{"formula": "bcc Mo bicrystal containing interstitial S at an asymmetric Σ75 boundary, (3 -4 0)∥(2 -11 10), misoriented by 52.2°", "case": "93 sites prescreened with a machine-learned potential, this one at rank 13 from the most stable, 0.67 solute atoms per square nanometre", "xc": "r²SCAN", "minimum S-Mo distance [Å]": 2.29, "S solute Bader net charge [e]": -1.23, "Voronoi volume of the S solute [Å³]": 13.2}